First-principles data

With r2SCAN+D3(BJ), we obtain for K substituting for Ba in BaCa2LaAg4 (R-3m) (1 in 4) a substitution energy E_sub of 1.01 eV.

With optB86b-vdW+SOC, we obtain for the (0001) surface of hexagonal Pt₃U (9.9 Å film) (remark: doubtful: it includes the strain energy of another functional's geometry) a γ_surf of 1.65 J/m^2.

Calculations on AuBaSbTe₃ (P2₁/m, no. 11) with DFT (PBEsol) yield a lowest zone-center optical phonon frequency (negative if imaginary) of 26.97 cm^-1.

With DFT (PBEsol), we obtain for Cu₈Pt₂Rh (C2/m, no. 12) a cell volume per atom of 12.3 Å³ per atom.